compound	space group	system	method	q_Bader(Mo) [e]	Mo magnetic moment [μ_B]	V_rel [Å³]	shortest Mo-Si interatomic distance [Å]	shortest Mo-Ni interatomic distance [Å]
Ni2Si	No. 62	additional atom of molybdenum, occupying a Ni site after displacing its Ni atom	r2SCAN meta-GGA	0.54	0	24.9	2.43	2.63